## non-crystalline SiO2 with 4.1 surface OH groups per square nanometer, reaction O-H* + Hf(OtBu)4 → O-Hf(OtBu)3* + tBuOH (Hf(OtBu)4 = tetrakis(tert-butoxo)hafnium) at a full inhibitor layer of trimethoxy(propyl)silane (bound by Si(nPr)(OMe)3 + H* → SiC5H13O2* + CH4O; 2.8 per nm²), A = 1.45 nm², P = 10 Pa
transition-state theory on HSE06-D3(BJ)//r2SCAN+rVV10 results
remark: not checked against measurements; from a constrained structure, not a true saddle; one patch of a glass that a learned potential made; the final products' energy is unknown; the slab has a lower form; with estimated vibrations
base-10 logarithm of the per-site net rate in s⁻¹ at 150 °C, assuming no competing reactions: -59.0
base-10 logarithm of the per-site net rate in s⁻¹ at 250 °C, assuming no competing reactions: -49.3
base-10 logarithm of the per-site net rate in s⁻¹ at 350 °C, assuming no competing reactions: -42.7

## H_i defect in amorphous In-Ga oxide, cation ratio In:Ga = 2:1, charge state -1, OH group bound to Ga (1.90 Å) and In (2.19 Å) through O, H···O distance to the next O 1.77 Å
r2SCAN meta-GGA results
remark: a learned potential made the glass; this method's wavenumbers just missed their lab check
calculated harmonic O-H stretch frequency: 3384 cm^-1
O-H bond length: 0.981 Å
Bader charge of H: 0.59 e

## 4H-silicon carbide in P63mc, complex formed by a Si vacancy defect and H in an interstitial position, 4H polytype, charge -1, spin 1, on the hexagonal site of Si, about C3v symmetry, nucleus: C with 3 Si at 1.83 Å, with the most spin, mean of 3 alike
r2SCAN on HSE06 geometries results
remark: in a test radical the isotropic part was over 25% off the all-electron value
isotropic ¹³C hyperfine coupling constant: 74.5 MHz
dipolar ¹³C hyperfine coupling constant T (A∥ = a_iso + 2T): 23.8 MHz

## gas-phase dissociative electron attachment e⁻ + Ge(tBu)Cl3 → GeCl3⁻ + tBu
PBE0-D3(BJ)//ωB97X-D3(BJ) results
remark: not checked against measurements
thermochemical threshold at 0 K: -0.79 eV

## wurtzite AlN with O on 6.25% of the anion sites and compensating vacancies on 2.08% of the cation sites, (0001) film at +2% biaxial strain, Al47N45O3 cell, single domain
GGA-PBEsol results
remark: not checked against measurements
e33 piezoelectric coefficient: 2.00 C m⁻²
e31 piezoelectric coefficient: -0.63 C m⁻²
e15 piezoelectric coefficient: -0.22 C m⁻²
substrate-clamped piezoelectric coefficient (e31,f): -1.37 C m⁻²

## surface reaction Ir(cyclo[CCHCHCHCH])(CO)2(ads) → Ir(CO)2(ads) + cyclo[CCHCHCHCH](ads) on IrAl(110) with Al/Ir termination
RPBE//rev-vdW-DF2 results
remark: this method puts whole depositions too far uphill
reaction energy at infinite separation of the adsorbed species: 0.29 eV

## the reaction Ti(N(CH3)2)* + H* → Ti* + HN(CH3)2* on Al-terminated Al3Ti(110)
harmonic transition-state theory on RPBE//rev-vdW-DF2 results
log10 kb (s⁻¹ per site, unit coverages) at 300 °C: 4.3

## Y in place of Zr at the 180° domain wall on (100) in polar orthorhombic (Pca21) ZrO2, with the tetragonal pattern kept and the polar layers in register, charge -1, defect at (0, 0, 0) of the non-polar parent's cell, one defect per 51 Å² of wall
PBEsol on r2SCAN+rVV10 geometries results
remark: not checked against measurements; uncorrected for its images' field, which can attract the wall
abs(E_domain 1 − E_domain 2) of the defect: 0.004 eV